Simulation summary

Experimentally, bulk Pd (Fm-3m) has a band gap of 0 eV (a metal, no gap). WC gives the (001) surface of Pd (Fm-3m) (21.3 Å film) a theoretical band gap of 0.00 eV. GFN1-xTB (tight binding) gives Ga replacing Si (site 3 of 5) in SnSi5C6 (P3m1, #156) (5% Ga doping) a theoretical widest gap near the Fermi level of 1.494 eV and a theoretical gap between filled and empty levels of 0.000 eV. LDA predicts that ordered Cd0.75Zn0.25S (P3m1, #156) (with -2.4% equibiaxial strain parallel to (0001) in the ordered crystal's frame) has a lattice constant a of 3.874 Å and a lattice constant c of 13.49 Å. PBEsol gives the (11-20) surface plane of GaAlNP (P3m1, #156) (7.0 Å thick layer) an electron affinity of 4.28 eV. LDA predicts that the (11-20) surface plane of zirconium niobium carbide (Zr3NbC4) (R-3m, #166) (4.9 Å thick layer) has a work function of 3.56 eV. r2SCAN gives hafnium tantalum carbide (HfTa2C3) (P2/m, #10) a formation energy of -0.90 eV per atom. PBEsol gives a neutral Zn vacancy (site 3 of 3) in ordered Hg0.25Zn0.75Se0.5Te0.5 (Pmm2, #25) (periodic cell with 32 atoms) a net spin moment of the cell of 0.004 μB and a largest spin moment on one atom of 0.000 μB. TPSS predicts that KRbH2 (P4/mmm) (remark: doubtful: it includes the strain energy of another functional's geometry) has an energy of mixing from RbH and KH in the Fm-3m structure of 8.471 meV/atom. Measurements on bulk Rh (Fm-3m) find a band gap of 0 eV (a metal, no gap). PBE gives the (001) surface plane of Rh (3.8 Å thick layer) a theoretical band gap of 0.00 eV. PBEsol predicts that the (11-20) surface of MgCdTe2 (R3m) (4.6 Å film) has a surface energy of 0.28 J/m². rev-vdW-DF2 gives a neutral Te vacancy (site 6 of 7) in ordered MoSe0.25Te1.75 (P3m1, #156) (pure-element reservoirs, 36-atom supercell) a formation energy of 2.69 eV. PET-OMat-S (machine-learned potential) gives a neutral S vacancy in a sheet of tungsten molybdenum sulfide (WMo2S6) (pure-element reservoirs, 36-atom supercell) a formation energy of 2.90 eV.